Simulation summary

Formula; Space group; Case; Method; Remark; Result
monoclinic BaCs2I4; C2/m; neutral cesium monovacancy (V_Cs), pure-element reservoirs, 28-atom supercell; GGA-PBEsol; -; energy of formation 4.08 eV
monoclinic Mn2SrF6(010) surface; C2/m; 8.1 Å thick film; HSE; not the ground state; VBM depth below vacuum 6.25 eV
rhombohedral NiRh3Ca2; R-3m; manganese dopant on a nickel site (Mn_Ni), 1 in every 4 substituted; r²SCAN; -; "DOS within ~0.4 eV of E_F 0.707 states/eV per atom; spin polarization P close to the Fermi level 27.66 %; cell spin magnetic moment 0.163 μB; max. atomic spin moment m_s 3.768 μB"
monoclinic MoBa3O6; C2/m; strontium dopant on a barium site (Sr_Ba) (6-fold site), 1 in every 12 substituted; HISS; -; "computed widest band gap in the vicinity of the Fermi level 3.962 eV; computed electronic gap between occupied and empty levels 3.962 eV"
tetragonal ZnCu3; I4/mmm; cadmium dopant on a zinc site (Cd_Zn), 1 in every 9 substituted; r2SCAN+D3(BJ)-ATM; -; substitution energy E_sub 0.69 eV
Rh3Cr; -; (100)-oriented film, roughly 8 angstroms thick; GGA-PBEsol; -; "DOS within ~0.2 eV of E_F 1.466 states/eV per atom; spin polarization P close to the Fermi level 16.92 %; max. atomic spin moment m_s 2.586 μB"
K2MgGeS4; C2; -; HSE; -; computed minimum vertical band gap 4.172 eV
hexagonal Ga4Au6Sr; P-6m2; cadmium dopant on a gallium site (Cd_Ga) (9-fold site), 1 in every 12 substituted; r²SCAN; -; "a-axis length 7.467 angstrom; c-axis lattice parameter 4.362 angstrom; mean distance between the dopant and its 9 nearest neighbours 2.871 angstrom; change in average atomic volume 1.451 %"